With harmonic transition-state theory on optB88-vdW//rev-vdW-DF2, we obtain for the surface reaction CH₂OH_ads → CHOH_ads + H_ads on single-crystal Mo(321) (remark: the same calculation in rev-vdW-DF2 missed its lab check on barriers) a log10 of the forward rate constant in s⁻¹ (200 °C) of 5.3, a log10 of the forward rate constant in s⁻¹ (300 °C) of 6.5, a log10 of the forward rate constant in s⁻¹ (400 °C) of 7.4 and a log10 of the backward rate constant in s⁻¹ (300 °C, per site at unit coverages) of 5.1. With DFT (r2SCAN), we obtain for a C–Mg defect pair (C_Si–Mg_Si) in beta-silicon nitride (charge 0, atom: N with 1 C at 1.32 Å, 1 Si at 1.73 Å and 1 Mg at 2.00 Å, 1.3 Å from the defect) a Bader charge of N (ground state) of -1.81 e and a change in the Bader charge of N (from the perfect crystal) of 0.50 e. Calculations on the reaction [C4H10O3P]H* + HfCl4 → [C4H10O3P]HfCl3* + HCl at a full inhibitor layer of butylphosphonic acid (bound by BuPO3H2 → PC4H10O3* + ½ H2; 5.7 per nm²), less one molecule per cell, on bare Ru(0001) (1.57 nm² cell, gas at 10 Pa) with transition-state theory on rev-vdW-DF2//r2SCAN+rVV10 (remark: not checked against measurements; from a constrained structure, not a true saddle; the reference layer relaxed to a lower form; the top may be a constrained point on the way into the layer; with estimated vibrations) yield a log10 of the net rate per site in s⁻¹, ignoring competing reactions (150 °C) of -20.1, a log10 of the net rate per site in s⁻¹, ignoring competing reactions (250 °C) of -16.3 and a log10 of the net rate per site in s⁻¹, ignoring competing reactions (350 °C) of -13.6. With ωB97M-V/SMD//B3LYP-D4 with no outer waters, we obtain for [Fe(C₆H₅O₂)(H₂O)₄]²⁺(aq) (octahedral, sextet, ligand bound by 1 phenolic O and 1 phenolic OH, protonated at coordinated phenolic O; ligand, in any protonation state: catecholate) (remark: a ligand is largely a radical, so the oxidation state is only formal) a Wiberg bond order from Fe to the ligand's phenolic O of 0.28, a Wiberg bond order from Fe to the ligand's phenolic OH of 0.12, a lowest Wiberg bond order from Fe to water of 0.17 and a highest Wiberg bond order from Fe to water of 0.19. With DFT (r2SCAN), we obtain for the [001] symmetric tilt grain boundary Σ17(410) of body-centred cubic Nb (remark: not checked against measurements) a work of cleaving the perfect crystal on the boundary's planes of 4.91 J/m². With harmonic transition-state theory on RPBE//rev-vdW-DF2, we obtain for dissociation of adsorbed WOI₄ into WI₄* and O* on Si-terminated t-WSi₂(112) (tetragonal) (remark: the surface itself rearranges; only an estimate, as no saddle converged) a log10 of the forward rate constant in s⁻¹ (200 °C) of 0.7, a log10 of the forward rate constant in s⁻¹ (300 °C) of 2.7, a log10 of the forward rate constant in s⁻¹ (400 °C) of 4.2, a log10 of the backward rate constant in s⁻¹ (300 °C, per site at unit coverages) of 3.3 and a log10 of the reaction probability per collision from the gas (300 °C) of -0.2. With r2SCAN+rVV10//rev-vdW-DF2, we obtain for the reaction IrCp(CO)* → Ir(CO)* + (Cp)* on Ir(111) (remark: this method puts whole depositions too far uphill) a reaction energy (each species adsorbed separately) of 0.08 eV. With HSE06 on r2SCAN geometries, we obtain for a Ga atom (bonded to 4 O; 3.50 Å from the defect) at an O vacancy (charge +2; the missing O was bonded to 1 In, 1 Ga and 2 Zn; nearest metals Ga at 2.0 Å, Zn at 2.1 Å, Zn at 2.2 Å, In at 2.4 Å and Ga at 3.5 Å) in InGaZnO₄ in the amorphous phase (remark: such values missed their lab check; a learned potential made the glass; the sign means little, as η is near 1) a quadrupole coupling C_Q of ⁷¹Ga of 13.2 MHz.